| formula | space group | system | theory | calculated band gap [eV] | lab value |
|---|---|---|---|---|---|
| Rb3RuH6 | Fm-3m, #225 | at a pressure of 3 GPa | LDA | 0.00 | - |
| ScAgHfSe4 | Imma, #74 | - | revPBE0 | 1.84 | - |
| NiTi2S4 | C2/m | - | HISS | 0.00 | - |
| FeCo9Pt2 | P3m1, #156 | - | PBEsol+DMFT | 0.00 | - |
| TaSn3Se8 | P-3m1, #164 | cell parameters taken from TaSn3S8 | r2SCAN+rVV10 | 0.00 | - |
| Nb3B2 | P4/mbm, #127 | - | HSE06 | 0.00 | band gap 0 eV (metallic, no gap) |
| ordered Ba0.5Ca0.5O | P4/nmm, #129 | - | r2SCAN | 2.57 | - |
| CsKRhF6 | P3m1 | - | HSE06 | 2.25 | - |
| CaCuO2 | Cmmm, #65 | +1.5% uniaxial strain parallel to [001] | vdW-DF-cx | 0.00 | unstrained CaCuO2 (P4/mmm): band gap 1.5 eV |
| NiPbH6 | R-3m | - | EV93 | 2.61 | - |
| Y9ZnGa2 | Cmmm, #65 | - | HISS | 0.00 | - |
| ordered Al0.5Ga0.5N | R-3m, #166 | - | PBEsol | 2.30 | - |